formula & symmetry & system & theory & remark & log10 of the solubility in Br atoms per host atom (100 °C) & log10 of the solubility in Br atoms per host atom (400 °C) & log10 of the solubility in Br atoms per host atom (800 °C) \\
\hline
Ti2N & P42/mnm & interstitial Br, under 1 bar of Br2, if no compound forms & r2SCAN+rVV10 on rescaled r2SCAN geometries & not checked against measurements & -54.8 & -32.5 & -22.1 \\
cubic copper & Fm-3m & Br_i defect, at 1 bar Br2, assuming no compound formation & RPBE on rescaled r2SCAN geometries & not checked against measurements; the small cell strains the interstitial, raising its energy & -72.7 & -41.7 & -27.2 \\
cubic palladium & Fm-3m & vacancy-trapped bromine, exposed to HBr and H2 at 1 bar each, equilibrium vacancy population, compound formation suppressed & DFT (r2SCAN) & not checked against measurements; run without spin, though r2SCAN would give the crystal moments & -27.1 & -16.7 & -11.7 \\